First-principles data

KPb4Se5 (I4/m) by r2SCAN → formation energy from the elements -0.72 eV per atom
Ta2Fe3Ga (P63/mmc) by r2SCAN → formation energy from the elements -0.21 eV per atom
ScBiO4 (Cmmm) by HSE06 → formation energy from the elements -1.97 eV per atom
VTi2O4 (C2/c) by r²SCANh → formation energy from the elements -2.98 eV per atom
Al22Mg7O40 (Cm) by r2SCAN → formation energy from the elements -3.23 eV per atom
chalcopyrite zinc tin diarsenide by rev-vdW-DF2 → formation energy from the elements -0.18 eV per atom [experiment: formation enthalpy -58.6 kJ/mol]
lead(II) zirconate (Amm2) by r2SCAN → formation energy from the elements -2.70 eV per atom
HfTi2N4 (Cmcm) by r²SCAN+rVV10 → formation energy from the elements -1.82 eV per atom
wurtzite-stannite copper cadmium germanium sulfide by r²SCAN+D4 → formation energy from the elements -0.53 eV per atom
Zr2Se3S3 (Pm) by r²SCAN+rVV10 → formation energy from the elements -1.35 eV per atom
Cu2GeTeS2 (Imm2) by r2SCAN → formation energy from the elements -0.30 eV per atom
HfDyB4 (P6/mmm) by r2SCAN → formation energy from the elements -0.89 eV per atom